Simulation summary

Task: estimate the DFT-LDA result for AlGaAsSb in Pm (3:3 superlattice).
Answer: mean distance from Al to its 4 nearest neighbours 2.550 Å and mean distance from Ga to its 4 nearest neighbours 2.538 Å

Q: What does DFT (PBE) give for In2AlGaAsSb3 in Pm (2:2 superlattice)?
A: The mean distance from Al to its 4 nearest neighbours is 2.670 Å and the mean distance from Ga to its 4 nearest neighbours is 2.673 Å.